interstitial carbon near the 4H-SiC(11-20)/SiO2 interface, 1.3 Å into the amorphous SiO2 from interface 2, bonded to 1 C + 1 H + 1 O + 1 Si at charge +2, bonded to 1 O + 2 Si at charge -2 / HSE06 (remark: one site in one model; one charge is only metastable; includes a wider rearrangement of the stack; the defect moves or rebonds away from this site; this method missed its lab check; includes rebonding) / mass-weighted displacement ΔQ between the charge states (0/-2) 13.9 amu^½ Å